Calculations on Zn<sub>In</sub>-F<sub>i</sub> in bixbyite In<sub>2</sub>O<sub>3</sub> (Ia-3, cubic) (charge -1, spin 1/2, on the In site with 6 O at a mean 2.18 Å, about C1 symmetry, nucleus: In with 6 O at 2.11 to 2.24 Å, 3.53 Å from the atom with the most spin) with r2SCAN on HSE06 geometries (remark: the isotropic part lacks core polarization) yield a Fermi contact hyperfine parameter a of ¹¹⁵In of -25.3 MHz and a ¹¹⁵In anisotropic HF coupling A<sub>aniso</sub> (A∥ = A<sub>iso</sub> + 2A_aniso) of 0.54 MHz.
Calculations on V<sub>O</sub>-V<sub>O</sub> in monoclinic InGaZnO<sub>4</sub> (P2/m, monoclinic) (Ga and Zn ordered in rows, charge +1, spin 1/2, on the O site with 3 In and 1 Zn at a mean 2.12 Å and the O site with 3 In and 1 Zn at a mean 2.12 Å, about C2h symmetry, nucleus: In with 4 O at 2.17 to 2.26 Å, 3.3 Å from the atom with the most spin, mean of 2 alike) with HSE06 (remark: this charge is never the stable one; the isotropic part lacks core polarization) yield a Fermi contact hyperfine parameter a of ¹¹⁵In of -318 MHz and a ¹¹⁵In anisotropic HF coupling A<sub>aniso</sub> (A∥ = A<sub>iso</sub> + 2A_aniso) of 30.6 MHz.
With r2SCAN on HSE06 geometries, we obtain for an In<sub>P</sub> center in ZB InP (charge +2, spin 1, about C3v symmetry, nucleus: In with 4 P at 2.55 to 2.59 Å, 6.3 Å from the atom with the most spin, mean of 3 alike) (remark: the ground state is unsure; the isotropic part lacks core polarization; in a test radical the isotropic part was over 25% off the all-electron value) a Fermi contact hyperfine parameter a of ¹¹⁵In of 20.6 MHz and a ¹¹⁵In anisotropic HF coupling A<sub>aniso</sub> (A∥ = A<sub>iso</sub> + 2A_aniso) of 3.15 MHz.
Calculations on Ca<sub>Ga</sub>-In<sub>Ga</sub> in beta-Ga<sub>2</sub>O<sub>3</sub> (C2/m, monoclinic) (charge +1, spin 1, on the Ga site with 6 O at a mean 2.00 Å and the Ga site with 6 O at a mean 2.00 Å, about C1 symmetry, nucleus: In with 6 O at 2.07 to 2.22 Å, part of the defect, 3.76 Å from the atom with the most spin) with PBEsol on HSE06 geometries (remark: the isotropic part lacks core polarization) yield a Fermi contact hyperfine parameter a of ¹¹⁵In of -4.75 MHz and a ¹¹⁵In anisotropic HF coupling A<sub>aniso</sub> (A∥ = A<sub>iso</sub> + 2A_aniso) of 0.19 MHz.
With HSE06, we obtain for F<sub>O</sub>-In<sub>Hf</sub> in monoclinic HfO<sub>2</sub> (P2<sub>1</sub>/c, monoclinic) (charge -1, spin 1/2, on the O site with 3 Hf at a mean 2.08 Å, about C1 symmetry, nucleus: In with 6 O at 2.16 to 2.41 Å and 1 F at 2.28 Å, part of the defect and with the most spin) (remark: this charge is never the stable one; the isotropic part lacks core polarization) a Fermi contact hyperfine parameter a of ¹¹⁵In of 12963 MHz and a ¹¹⁵In anisotropic HF coupling A<sub>aniso</sub> (A∥ = A<sub>iso</sub> + 2A_aniso) of 12.5 MHz.